First-principles data

formula  space group  experiment  functional  result
Sb<sub>2</sub>AsSe<sub>2</sub>  C2/m, #12  -  r²SCAN+rVV10  calculated band gap 0.11 eV
FeSi-type ruthenium monosilicide  -  RuSi (phase not stated): formation enthalpy = -84.5 kJ/mol (298 K)  r2SCAN meta-GGA  formation energy -0.65 eV per atom
Gd<sub>2</sub>W<sub>4</sub>O<sub>15</sub>  P2<sub>1</sub>/c, #14  -  r²SCAN+U  volume 16.3 Å³ per atom
manganese mononitride  F-43m, #216  -  r²SCAN+rVV10  shear modulus 38 GPa; Young's modulus 105 GPa
(100) AgAsSe surface  Pnma, #62  -  r2SCAN meta-GGA  surface energy 0.24 J/m²
GdFeAl<sub>4</sub>  P2<sub>1</sub>/m, #11  -  r2SCAN meta-GGA  largest atomic moment 7.14 μB; magnetisation 0.00 T; size of the spin polarisation at Fermi level 0.00 %; lead of parallel spins over the best other order -80 meV per magnetic atom
NaSbSe2  R-3m  -  r2SCAN meta-GGA  bulk modulus 40 GPa
Hf3Zn5  Cmcm  -  r2SCAN meta-GGA  magnetic moment 0.00 μB per atom